alpha-quartz SiO2 (P3221), Au on Si's site, charge +1, spin 1, about C1 symmetry, nucleus: O with 1 Si at 1.67 Å and 1 Au at 1.89 Å, 1.89 Å from the atom with the most spin, mean of 2 alike | r²SCAN on HSE06 geometries | CQ(¹⁷O): -7.67 MHz | spin density integrated over the atom's Voronoi cell: 0.321 electrons
In2O3 with an amorphous structure, In atom (bonded to 6 O; 3.48 Å from the defect) at an O vacancy holding one H (charge +1; as H on metal; the missing O was bonded to 3 In; nearest metals In at 2.1 Å, In at 2.3 Å, In at 3.1 Å, In at 3.7 Å and In at 3.9 Å) | DFT-r2SCAN (remark: not checked against measurements; a learned potential made the glass; includes a lasting rearrangement of the glass; without the cell's charged background, about 0.2 eV higher per unit of positive charge; with the core hole its sign may differ) | initial-state chemical shift of the In 1s binding energy from its mean in the defect-free film: 0.10 eV | ΔEB(In 1s, initial state) with respect to the same site in the defect-free cell: -0.06 eV
elementary step cyclo[C(C(C)(CH3))CHCC(CH2)CHCH]* + O* -> cyclo[C(C(C)(CH3))CCC(CH2)CHCH]* + OH* on the Ru(0001) surface | r²SCAN+rVV10//rev-vdW-DF2 (remark: the same calculation in rev-vdW-DF2 missed its lab check; the barrier may be too low, as DFT didn't follow the whole path) | E_act vs. separately adsorbed reactants: 1.88 eV
aqueous reaction HF + H2F2O2Si2 (SMILES F[Si]1(F)O[SiH2]O1) → SiF3(OSiH2OH), 1 M undissociated species in pure water, implicit solvent only | PBE0-D3(BJ)/SMD//B3LYP-D4 (remark: checked against only a few measurements; the continuum hydrates HF too weakly) | ΔrG(25 °C): -125.5 kJ mol⁻¹
gas-phase electron-impact dissociative ionization BH3(PH3) + e⁻ → H⁺ + BH2(PH3) + 2e⁻ | ωB97M-V//ωB97X-D3(BJ) (remark: not checked against measurements) | thermochemical onset at 0 K: 17.39 eV
amorphous InGaZnO4 of low density (4.75 g/cm³), O atom (bonded to 2 Ga and 2 Zn; 2.82 Å from the defect) at an O vacancy holding one H (charge -1; as H on metal; the missing O was bonded to 1 In, 1 Ga and 1 Zn; nearest metals In at 2.0 Å, Zn at 2.0 Å, Ga at 2.0 Å, Ga at 3.0 Å and Zn at 3.7 Å) | HSE06 on r²SCAN geometries (remark: such values missed their lab check; a learned potential made the glass; it may ionize in a larger cell; metals trap two of the electrons, and in HSE06 such forms are almost never as stable as charge +1) | ¹⁷O QCC (C_Q): -2.94 MHz
the gas-phase dissociation GeH3(vinyl) → GeH2(vinyl) + H | r²SCAN-D4//ωB97X-D3(BJ) (remark: not checked against measurements) | bond dissociation energy (BDE) at 0 K: 3.36 eV
aqueous conversion of [Co(OH)2(H2O)4]⁺ (octahedral, singlet) to [Co(OH)2(H2O)4]⁺ (octahedral, quintet) | ωB97M-V/SMD//B3LYP-D4 with no outer waters (remark: not checked against measurements) | change in standard Gibbs free energy at 25 °C: 7.9 kJ mol⁻¹